| compound | space group | theory | result |
|---|---|---|---|
| GaBP2 | Pmc21, No. 26 | PBEsol | ΔEf -0.26 eV atom⁻¹ |
| Ti6Al3CN2 | C2/m, No. 12 | HSE06 | ΘD (elastic) 719.7 K |